DFT results

With PBE, we obtain for ordered In0.5Al0.5Sb in R-3m a DOS within ~0.2 eV of EF of 0.608 states/eV per atom and a mean Fermi velocity ⟨vF⟩ of 7.553 10⁵ m/s.

With r2SCAN, we obtain for MgSc in Pm-3m a DOS within ~0.2 eV of EF of 1.065 states/eV per atom and a mean Fermi velocity ⟨vF⟩ of 3.725 10⁵ m/s.

Calculations on RuMo in R-3m with PBE yield a DOS within ~0.2 eV of EF of 1.053 states/eV per atom.

Calculations on NbNiSi in F-43m (at a pressure of 1.5 GPa) with revTPSS yield a DOS within ~0.2 eV of EF of 0.864 states/eV per atom and a mean Fermi velocity ⟨vF⟩ of 3.306 10⁵ m/s.

With r2SCAN, we obtain for HfWNb2N4 in P2/m a DOS within ~0.2 eV of EF of 0.433 states/eV per atom.

Calculations on MgGaCH in P4/mmm with PBEsol yield a DOS within ~0.2 eV of EF of 0.121 states/eV per atom, a Hill-averaged shear modulus GH of 68.15 GPa, a Hill Young's modulus EH of 170.2 GPa, an elastic tensor component C11 of 250.5 GPa, an elastic tensor component C12 of 55.22 GPa and an elastic tensor component C13 of 46.58 GPa.

With PBE, we obtain for Ti2NbMoC4 in R3m a DOS within ~0.2 eV of EF of 0.394 states/eV per atom.

With MS2, we obtain for CoNi2Si6 in Immm a DOS within ~0.2 eV of EF of 0.130 states/eV per atom.

With PBEsol, we obtain for ordered NiGa0.5Al0.5 in Fm-3m a DOS within ~0.2 eV of EF of 0.421 states/eV per atom and a mean Fermi velocity ⟨vF⟩ of 7.233 10⁵ m/s.

With PBE, we obtain for MnRuAs in P-62m (at 3 GPa) a DOS within ~0.2 eV of EF of 0.424 states/eV per atom, a spin polarization near the Fermi level of -38.40 % and a maximum local spin moment of 3.978 μB.

With PBE, we obtain for NaVSe2 in R-3m a DOS within ~0.2 eV of EF of 1.119 states/eV per atom, a mean Fermi velocity ⟨vF⟩ of 0.866 10⁵ m/s, a spin polarization near the Fermi level of 100 % and a maximum local spin moment of 1.963 μB.

Calculations on an isolated sheet of WReSe4 with PBEsol+SOC yield a DOS within ~0.2 eV of EF of 0.342 states/eV per atom.